[DFT-r2SCAN] Chevrel-phase SrMo6S8: ε2 at 0.5 eV excluding the intraband (Drude) term = 14, ε2 at 0.75 eV excluding the intraband (Drude) term = 8.3, ε2 at 1 eV excluding the intraband (Drude) term = 3.3, ε2 at 1.25 eV excluding the intraband (Drude) term = 2.2, ε2 at 1.5 eV excluding the intraband (Drude) term = 0.99, ε2 at 2 eV excluding the intraband (Drude) term = 5.7
[DFT-r2SCAN] tetragonal MgHf2Zr in P4mm: ε2 at 0.5 eV excluding the intraband (Drude) term = 48, ε2 at 0.75 eV excluding the intraband (Drude) term = 40, ε2 at 1 eV excluding the intraband (Drude) term = 41, ε2 at 1.25 eV excluding the intraband (Drude) term = 36, ε2 at 1.5 eV excluding the intraband (Drude) term = 34, ε2 at 2 eV excluding the intraband (Drude) term = 22